According to HSE06, SbBPAs (Pmm2) (remark: doubtful: it includes the strain energy of another functional's geometry) has a heat of formation of 0.10 eV per atom.